Crystal & Theory & CBM effective mass [m_e] \\
\hline
half-Heusler HfNiSi & DFT (PBE) & 0.65 \\